Simulation summary

Formula, Symmetry, Theory, Result
Sr3P2O, R-3c, HSE, theoretical minimum vertical gap between the valence and conduction bands 2.15 eV
Lu2AgGa, Fm-3m, r²SCAN, volume per atom 21.6 Å3/atom